Simulation summary

With DFT-r2SCAN, we obtain for VBO4 (P-1, no. 2) a formation energy of -2.5 eV atom⁻¹.

Calculations on ZnMn2O4 (I41/a, no. 88) with r2SCAN+U yield a formation energy of -1.9 eV atom⁻¹. Measurements on ZnMn2O4 (hetaerolite, I41/amd) find a formation enthalpy of -1337 kJ/mol (298.15 K).

With DFT-r2SCAN, we obtain for Y3ScO (Pm-3m, no. 221) a formation energy of -1.2 eV atom⁻¹.

With r2SCAN+rVV10, we obtain for BaIn4I6 (Cm) a formation energy of -0.9 eV atom⁻¹.

With DFT-r2SCAN, we obtain for Rb2KTlF4 (P2/m) a formation energy of -2.6 eV atom⁻¹.

Calculations on C11H12N2O3S (P-1, no. 2) with r2SCAN+rVV10 yield a formation energy of -0.2 eV atom⁻¹.

With DFT-r2SCAN, we obtain for Y5P4Te (Immm, no. 71) a formation energy of -1.8 eV atom⁻¹.

Calculations on Cs2Er2US6 (C2/m) with r2SCAN+rVV10 yield a formation energy of -2.1 eV atom⁻¹.

With DFT-r2SCAN, we obtain for Zr2Ir2Ga (C2/c, no. 15) a formation energy of -0.9 eV atom⁻¹.

Calculations on NiAgSn2 (P-3m1, no. 164) with DFT-r2SCAN yield a formation energy of -0.1 eV atom⁻¹.

With DFT-r2SCAN, we obtain for Sr2PdCuAs2 (P-6m2, no. 187) a formation energy of -1.0 eV atom⁻¹.

Calculations on Y2Ni4PdGa3 (P-4m2, no. 115) with DFT-r2SCAN yield a formation energy of -0.6 eV atom⁻¹.

With DFT-r2SCAN, we obtain for Mg2Al5 (C2/c) a formation energy of 0.0 eV atom⁻¹.

Calculations on ZrTi2NiPd3As4 (Pm) with DFT-r2SCAN yield a formation energy of -0.8 eV atom⁻¹.

With DFT-r2SCAN, we obtain for Li2AuSn (F-43m) a formation energy of -0.5 eV atom⁻¹.

With DFT-r2SCAN, we obtain for MgZrPt2 (Fm-3m, no. 225) a formation energy of -1.0 eV atom⁻¹.

Calculations on RbLiMgSe2 (C2/m, no. 12) with r2SCAN+rVV10 yield a formation energy of -1.5 eV atom⁻¹.

With DFT-r2SCAN, we obtain for Cu3Zn2 (C2/m, no. 12) a formation energy of -0.1 eV atom⁻¹.

With DFT-r2SCAN, we obtain for La2Cu3AuGa4 (P-4m2) a formation energy of -0.5 eV atom⁻¹.

Calculations on TiRh6Al (P4/mmm) with DFT-r2SCAN yield a formation energy of -0.6 eV atom⁻¹.

With DFT-r2SCAN, we obtain for BaCaMg2Ni (P4/mmm, no. 123) a formation energy of 0.0 eV atom⁻¹.

With r2SCAN+U, we obtain for Cr5O2(PO4)2 (P-1) a formation energy of -2.2 eV atom⁻¹.

Calculations on Nb4Ru5Ir4 (I4/m, no. 87) with DFT-r2SCAN yield a formation energy of -0.4 eV atom⁻¹.

Calculations on FeRuIr (Imm2, no. 44) with DFT-r2SCAN yield a formation energy of 0.0 eV atom⁻¹.